SrPdPt2Ge2 (space group No. 164)
functional: DFT-r2SCAN
hyperbolic spectral bandwidth Δ(ħω): 1.81 eV
average interband dielectric loss factor ε″ over the 800–2500 nm band: 19

La2Cu2Zn15 (space group No. 166)
functional: DFT-r2SCAN
hyperbolic spectral bandwidth Δ(ħω): 0.00 eV
average interband dielectric loss factor ε″ over the 800–2500 nm band: 52